First-principles data

formula	system	method	nearest Al neighbour distance from the Ni solute [Å]	nearest Cu neighbour distance from the Ni solute [Å]	Voronoi volume V$_V$ of solute Ni [Å3]
Ni substituting for Cu at the (112)[1-10] symmetric tilt grain boundary in θ-CuAl2	most stable site, one solute atom per 0.83 nm²	r2SCAN	2.40	2.53	12.0